Simulation summary

With Boltzmann equation in r²SCAN, with As's mass set to 31, we obtain for CaMg2AsP (P3m1, #156) (temperature: 300, mass of: As, mass: 31.0) a coherence fraction κ_C/(κ_P + κ_C) at 300 K from r2SCAN BTE calculations with one element's mass modified of 1.56 %, a Γ_4ph/Γ_total of heat-carrying phonons at 300 K (r2SCAN, BTE, mass of one element changed) of 5.5 %, a mean free path above which phonons carry half of the heat at 300 K (Boltzmann transport equation, r²SCAN, altered mass for one element) of 29.3 nm, a κ_ph,a (300 K, r2SCAN BTE, modified mass for one atomic species) of 7.35 W/(m K), a κ_l,b (300 K, BTE, r2SCAN, mass substitution on one element) of 7.35 W/(m K) and a c-axis lattice thermal conductivity at 300 K from the Boltzmann transport equation in r2SCAN with the atomic mass of one element altered of 6.65 W/(m K).

With r2SCAN meta-GGA, we obtain for TlV3O8 (P21/m, #11) a shear modulus G of 15 GPa and a Young's modulus (Y) of 39 GPa.

With r2SCAN meta-GGA, we obtain for Sn3P4 (P-43m) a shear modulus G of 32 GPa and a Young's modulus (Y) of 78 GPa.

Calculations on tetrafluorophosphorane (PHF4) (Cmcm, #63) with HSE06 hybrid DFT yield a theoretical E_gap of 9.66 eV.

Calculations on Si2TeS (P1, #1) with r²SCAN+rVV10 yield a bulk elastic modulus of 27 GPa.

With r2SCAN meta-GGA, we obtain for SrCa3Al6O12 (R3m, #160) an E_f of -3.16 eV per atom.

Calculations on Mn3ScO6 (Ia-3, #206) with r²SCAN, with HSE06's ε∞ yield a maximum zone-center phonon frequency with LO-TO splitting of 737 cm^-1.

With r²SCAN+rVV10, we obtain for Cs3InAs2 (Pbca, #61) an E_f of -0.60 eV per atom.

Calculations on Sc7Ti4N12 (P-1, #2) with r2SCAN meta-GGA yield a D_calc of 4.42 g cm⁻³, an E_coh per atom of 6.52 eV per atom and a DOS at E_F of 0.134 per eV per atom.

With r2SCAN meta-GGA, we obtain for CaLa2Si2S2(01-18) (R-3m, #166) a surface energy per unit area of 0.70 J m-2.

Calculations on Tl8YBi7O16 (P2) with Meep, on r²SCAN with the gap of HSE06 yield a flat-lens zone efficiency η under 633 nm illumination of 54 %.

With r²SCAN, for the best-conducting or the mean polarisation, we obtain for NaSr2Ta3O9 (P-3c1) a lowest plasmon energy for the most conductive or the average polarisation of 2.13 eV.

With HSE06 hybrid DFT, we obtain for Na8Pd4TeS7 (Pm, #6) a theoretical E_gap of 1.70 eV.

Calculations on W2Ir2InGa (P-4m2, #115) with r2SCAN meta-GGA yield a magnetic moment per atom of 0.00 Bohr magnetons per atom.

Calculations on BaCdPbP2 (R-3m, #166) with r2SCAN meta-GGA yield a magnetic moment per atom of 0.00 Bohr magnetons per atom.

With r2SCAN meta-GGA, we obtain for Na8CaPd (Cmcm, #63) a width of the energy window where the principal components of Re ε differ in sign of 0.00 eV, a CIE 1976 a,b chroma of 7, a L* value of 94, a colour coordinate a* of -1, a color coordinate b* of 7 and a lowest of the three principal plasma energies of 4.14 eV.